{"compound": "Fe13Co3", "space_group": "P4/mmm, tetragonal", "method": "PBEsol", "D(E) averaged from about 0.4 eV below to about 0.4 eV above EF [states/eV per atom]": 0.795, "electron spin polarization in an energy window around EF [%]": 14.57, "Hill shear modulus [GPa]": 104.5, "Hill-averaged Young's modulus [GPa]": 268.2, "elastic constant C11 [GPa]": 302.5, "elastic constant C12 [GPa]": 158.2}